DFT results

N on O's site near the interface of amorphous Al2O3 on amorphous InGa3Zn2O8, 1.1 Å into the amorphous InGa3Zn2O8 from interface 1, at a site bonded to 2 Ga + 1 In; HSE06 (remark: one site in one model; a metastable level; the glass itself may hold the carrier; includes a wider rearrangement of the stack; not converged with the cell's size; this method missed its lab check; includes rebonding); energy of the vertical +1 → +2 charge transition level measured from the valence band edge of amorphous InGa3Zn2O8: 0.47 eV; structural relaxation energy after vertical charging, q = +1 to q = +2: 1.95 eV; mass-weighted displacement ΔQ between charge states +2 and +1: 5.5 amu^½ Å
interstitial O near the a-HfO2/a-InGa3Zn2O8 interface, 0.3 Å into the amorphous InGa3Zn2O8 from interface 1, bonded to 1 O + 2 Zn at charge +1, bonded to 2 Hf + 2 Zn at charge -2; HSE06 (remark: one site in one model; not converged with the cell's size; this method missed its lab check; includes rebonding); energy of the vertical +1 → 0 charge transition level measured from the valence band edge of amorphous InGa3Zn2O8: 3.56 eV; structural relaxation energy after vertical charging, q = +1 to q = 0: 1.80 eV; mass-weighted displacement ΔQ between charge states +1 and 0: 7.6 amu^½ Å